Computed values

We ran r2SCAN+U on CaMnGe2O6 [C2/c] and found that its rms atomic displacement of calcium per Cartesian direction at 0 K is 0.049 Å, its rms atomic displacement of manganese per Cartesian direction at 0 K is 0.043 Å, its rms atomic displacement of germanium per Cartesian direction at 0 K is 0.036 Å and its rms atomic displacement of oxygen per Cartesian direction at 0 K is 0.058 Å.
When silver sulphate (Ag<sub>2</sub>SO<sub>4</sub>) [No. 121] is calculated with r2SCAN meta-GGA, the rms atomic displacement of silver per Cartesian direction at 0 K is 0.051 Å, the rms atomic displacement of sulfur per Cartesian direction at 0 K is 0.050 Å and the rms atomic displacement of oxygen per Cartesian direction at 0 K is 0.076 Å.
We ran r2SCAN+rVV10 on Ba3TaAs3O [Pnma] and found that its rms atomic displacement of barium per Cartesian direction at 0 K is 0.041 Å, its rms atomic displacement of tantalum per Cartesian direction at 0 K is 0.032 Å, its rms atomic displacement of arsenic per Cartesian direction at 0 K is 0.046 Å and its rms atomic displacement of oxygen per Cartesian direction at 0 K is 0.059 Å.
We ran r2SCAN meta-GGA on Sn<sub>2</sub>Rh [No. 140] and found that its rms atomic displacement of rhodium per Cartesian direction at 0 K is 0.040 Å and its rms atomic displacement of tin per Cartesian direction at 0 K is 0.037 Å.
We ran r2SCAN meta-GGA on SnCuTb<sub>3</sub>S<sub>7</sub> [No. 173] and found that its rms atomic displacement of terbium per Cartesian direction at 0 K is 0.037 Å, its rms atomic displacement of copper per Cartesian direction at 0 K is 0.052 Å, its rms atomic displacement of tin per Cartesian direction at 0 K is 0.038 Å and its rms atomic displacement of sulfur per Cartesian direction at 0 K is 0.051 Å.
When Ga<sub>2</sub>BiSe<sub>4</sub> [No. 126] is calculated with r2SCAN+rVV10, the rms atomic displacement of bismuth per Cartesian direction at 0 K is 0.037 Å, the rms atomic displacement of gallium per Cartesian direction at 0 K is 0.045 Å and the rms atomic displacement of selenium per Cartesian direction at 0 K is 0.045 Å.
We ran r2SCAN meta-GGA on HgCu<sub>2</sub>GeSe<sub>3</sub>S [No. 8] and found that its rms atomic displacement of copper per Cartesian direction at 0 K is 0.055 Å, its rms atomic displacement of mercury per Cartesian direction at 0 K is 0.045 Å, its rms atomic displacement of germanium per Cartesian direction at 0 K is 0.042 Å, its rms atomic displacement of selenium per Cartesian direction at 0 K is 0.043 Å and its rms atomic displacement of sulfur per Cartesian direction at 0 K is 0.051 Å.
We ran r2SCAN meta-GGA on AlCrS3 [Pnma] and found that its rms atomic displacement of aluminum per Cartesian direction at 0 K is 0.052 Å, its rms atomic displacement of chromium per Cartesian direction at 0 K is 0.042 Å and its rms atomic displacement of sulfur per Cartesian direction at 0 K is 0.050 Å.
When V<sub>4</sub>Co<sub>3</sub>CaO<sub>12</sub> [No. 1] is calculated with r2SCAN+U, the rms atomic displacement of calcium per Cartesian direction at 0 K is 0.051 Å, the rms atomic displacement of cobalt per Cartesian direction at 0 K is 0.049 Å, the rms atomic displacement of vanadium per Cartesian direction at 0 K is 0.037 Å and the rms atomic displacement of oxygen per Cartesian direction at 0 K is 0.055 Å.
We ran r2SCAN meta-GGA on Ni<sub>20</sub>Zr<sub>3</sub>B<sub>6</sub> [No. 225] and found that its rms atomic displacement of zirconium per Cartesian direction at 0 K is 0.034 Å, its rms atomic displacement of nickel per Cartesian direction at 0 K is 0.039 Å and its rms atomic displacement of boron per Cartesian direction at 0 K is 0.059 Å.
When BiYCaSe<sub>4</sub> [No. 10] is calculated with r2SCAN+rVV10, the rms atomic displacement of calcium per Cartesian direction at 0 K is 0.053 Å, the rms atomic displacement of yttrium per Cartesian direction at 0 K is 0.041 Å, the rms atomic displacement of bismuth per Cartesian direction at 0 K is 0.036 Å and the rms atomic displacement of selenium per Cartesian direction at 0 K is 0.044 Å.
We ran r2SCAN meta-GGA on Ni<sub>4</sub>ZrHf<sub>2</sub>Sb<sub>4</sub> [No. 121] and found that its rms atomic displacement of hafnium per Cartesian direction at 0 K is 0.029 Å, its rms atomic displacement of zirconium per Cartesian direction at 0 K is 0.034 Å, its rms atomic displacement of nickel per Cartesian direction at 0 K is 0.040 Å and its rms atomic displacement of antimony per Cartesian direction at 0 K is 0.033 Å.
When Cd<sub>2</sub>SO<sub>6</sub>H<sub>2</sub> [No. 15] is calculated with r2SCAN meta-GGA, the rms atomic displacement of cadmium per Cartesian direction at 0 K is 0.041 Å, the rms atomic displacement of hydrogen per Cartesian direction at 0 K is 0.136 Å, the rms atomic displacement of sulfur per Cartesian direction at 0 K is 0.045 Å and the rms atomic displacement of oxygen per Cartesian direction at 0 K is 0.065 Å.
We ran r2SCAN meta-GGA on Ho<sub>2</sub>SrS<sub>4</sub> [No. 62] and found that its rms atomic displacement of strontium per Cartesian direction at 0 K is 0.044 Å, its rms atomic displacement of holmium per Cartesian direction at 0 K is 0.034 Å and its rms atomic displacement of sulfur per Cartesian direction at 0 K is 0.051 Å.
When TiLa<sub>2</sub>CaO<sub>6</sub> [No. 14] is calculated with r2SCAN meta-GGA, the rms atomic displacement of calcium per Cartesian direction at 0 K is 0.043 Å, the rms atomic displacement of lanthanum per Cartesian direction at 0 K is 0.035 Å, the rms atomic displacement of titanium per Cartesian direction at 0 K is 0.039 Å and the rms atomic displacement of oxygen per Cartesian direction at 0 K is 0.060 Å.
When MnSbSe<sub>4</sub> [No. 12] is calculated with r2SCAN+rVV10, the rms atomic displacement of manganese per Cartesian direction at 0 K is 0.043 Å, the rms atomic displacement of antimony per Cartesian direction at 0 K is 0.039 Å and the rms atomic displacement of selenium per Cartesian direction at 0 K is 0.044 Å.